Computed values

Li4PdP2S8 in P-1 by DFT (r2SCAN) => calculated E_gap 1.85 eV
GeRu₄Ti₃ in Pmmm by hybrid DFT (HSE06) => calculated E_gap 0.00 eV